Calculated properties

Task: estimate the DFT (r2SCAN) result for Rb3LiHg2F9 (P-3m1).
Answer: plasma frequency 0.87 eV, rms Fermi velocity 1.77 ×10⁵ m/s, resistivity times mean free path 122 ×10⁻¹⁶ Ω m², lowest plasma frequency 0.49 eV, highest plasma frequency 1.01 eV and resistivity times mean free path along best axis 93.7 ×10⁻¹⁶ Ω m²